Simulation summary

* ScGaAlN3 (P63mc): r2SCAN reciprocal of the direction-averaged inverse hole effective mass 0.792 m₀
* Al$_{6}$P$_{5}$As (P3m1): MS2 reciprocal of the direction-averaged inverse hole effective mass 0.432 m₀
* PbNb$_{2}$O$_{6}$ (C2/m): PBEsol reciprocal of the direction-averaged inverse hole effective mass 0.716 m₀, isotropic shear modulus μ (Hill approximation) 44.09 GPa, VRH Young's modulus 114.7 GPa, Voigt-Reuss-Hill Poisson ratio ν$_{VRH}$ 0.301, longitudinal wave velocity of the polycrystalline aggregate 5.016 km/s [expt.: PbNb2O6 (Amm2): longitudinal speed of sound = 3300 m/s (piezoelectric transducer ceramic); PbNb2O6 (phase not stated): Young's modulus = 40 GPa (ceramic)]
* K$_{2}$PtSeS (C2/c): r²SCAN+SOC (remark: doubtful) reciprocal of the direction-averaged inverse hole effective mass 1.611 m₀
* CsYSe2 (P-3m1): TASK reciprocal of the direction-averaged inverse hole effective mass 0.583 m₀
* MgAgI$_{3}$ (R-3): PBEsol+D3(BJ) reciprocal of the direction-averaged inverse hole effective mass 0.710 m₀
* La2SSe2 (Immm): mTASK (remark: doubtful) reciprocal of the direction-averaged inverse hole effective mass 0.507 m₀
* BaTa$_{2}$O$_{6}$ (C2/m): r2SCAN (remark: doubtful) reciprocal of the direction-averaged inverse hole effective mass 1.321 m₀
* NiRe$_{2}$O$_{8}$ (P-3m1): rVV10 reciprocal of the direction-averaged inverse hole effective mass 3.402 m₀, maximum site-projected spin moment 1.622 μ_B
* BaSr5O2S4 (Cm): r2SCAN reciprocal of the direction-averaged inverse hole effective mass 0.705 m₀, largest normal-mode wavenumber at the simulation cell's Brillouin-zone center 335.3 cm-1, E$_{mix}$ (ref. Ba$_{3}$OS$_{2}$ and Sr$_{3}$OS$_{2}$, both P-3m1) 2.773 meV/atom
* Zn$_{2}$SnSiN$_{4}$ (I-4): TM reciprocal of the direction-averaged inverse hole effective mass 1.150 m₀
* Sr$_{6}$AsP$_{3}$ (Cm): r2SCAN (remark: doubtful: it relaxed to a cell whose proportions differ from the given one's by over 8%) reciprocal of the direction-averaged inverse hole effective mass 0.655 m₀, largest normal-mode wavenumber at the simulation cell's Brillouin-zone center 246.3 cm-1, E$_{mix}$ (ref. Sr$_{3}$P$_{2}$ and Sr$_{3}$As$_{2}$, both P-3m1) 1.285 meV/atom
* Rb$_{3}$VSe$_{4}$ (I-43m): r²SCAN+SOC reciprocal of the direction-averaged inverse hole effective mass 1.177 m₀
* MgZn$_{3}$Ge$_{4}$As$_{8}$ (P1): PBEsol (remark: doubtful: the gap is so narrow that the bands may be inverted) reciprocal of the direction-averaged inverse hole effective mass 0.063 m₀
* AuIrO$_{2}$ (P6$_{3}$/mmc): HISS (remark: doubtful) reciprocal of the direction-averaged inverse hole effective mass 1.051 m₀
* LiZnSeCl (R3m): r2SCAN (remark: doubtful) reciprocal of the direction-averaged inverse hole effective mass 0.368 m₀
* YCuSnSe$_{2}$S (Cc): BEEF-vdW reciprocal of the direction-averaged inverse hole effective mass 1.360 m₀, E$_{mix}$ (ref. YCuSnS$_{3}$ and YCuSnSe$_{3}$, both Ama2) 2.120 meV/atom
* NaAlS$_{2}$ (P-4m2): LDA (remark: doubtful) reciprocal of the direction-averaged inverse hole effective mass 1.242 m₀
* AgFe2IO6 (R3): PBEsol reciprocal of the direction-averaged inverse hole effective mass 1.374 m₀, C$_{11}$ 153.8 GPa, C$_{12}$ 90.86 GPa, C$_{13}$ 43.50 GPa, C$_{33}$ 91.66 GPa
* Ag$_{3}$AsS$_{4}$ (I-42m): TM (remark: doubtful) reciprocal of the direction-averaged inverse hole effective mass 0.301 m₀
* Sr$_{4}$PBiO (I4mm): MGGAC (remark: doubtful) reciprocal of the direction-averaged inverse hole effective mass 0.441 m₀
* MgZn2STeSe (C2): PBEsol reciprocal of the direction-averaged inverse hole effective mass 0.330 m₀, isotropic shear modulus μ (Hill approximation) 22.21 GPa, VRH Young's modulus 58.90 GPa, Voigt-Reuss-Hill Poisson ratio ν$_{VRH}$ 0.326, longitudinal wave velocity of the polycrystalline aggregate 4.375 km/s
* In$_{4}$Br$_{3}$Cl (Cm): PBEsol reciprocal of the direction-averaged inverse hole effective mass 0.253 m₀, isotropic shear modulus μ (Hill approximation) 9.13 GPa, VRH Young's modulus 23.93 GPa, largest normal-mode wavenumber at the simulation cell's Brillouin-zone center 127.6 cm-1, E$_{mix}$ (ref. InCl and InBr, both Cmcm) 3.680 meV/atom, Voigt-Reuss-Hill Poisson ratio ν$_{VRH}$ 0.311
* Rb4AuI2Cl (P2/m): r²SCAN+D3(BJ)-ATM+SOC reciprocal of the direction-averaged inverse hole effective mass 1.289 m₀
* OsRuP4 (P2/m): r2SCAN reciprocal of the direction-averaged inverse hole effective mass 0.379 m₀
* PCl$_{3}$ (P-1): HSE06+D3(BJ) (remark: doubtful) reciprocal of the direction-averaged inverse hole effective mass 1.845 m₀
* CsAsTe$_{2}$ (R3m): LDA reciprocal of the direction-averaged inverse hole effective mass 0.814 m₀
* La$_{6}$IrO$_{12}$ (R-3): r2SCAN (remark: doubtful) reciprocal of the direction-averaged inverse hole effective mass 3.873 m₀
* Li2BaGeO4 (I-42m): PBEsol (remark: doubtful) reciprocal of the direction-averaged inverse hole effective mass 1.163 m₀
* CdInAsS (R3m): mBJ reciprocal of the direction-averaged inverse hole effective mass 0.223 m₀
* RbAu$_{3}$Te$_{2}$ (P-3m1): PBEsol+D3(BJ) (remark: doubtful: it relaxed to a cell whose proportions differ from the given one's by over 8%) reciprocal of the direction-averaged inverse hole effective mass 0.323 m₀
* Mg$_{2}$HgSSe$_{2}$ (P3m1): N12 reciprocal of the direction-averaged inverse hole effective mass 0.279 m₀, isotropic shear modulus μ (Hill approximation) 17.00 GPa, VRH Young's modulus 45.84 GPa, C$_{11}$ 79.04 GPa, C$_{12}$ 38.76 GPa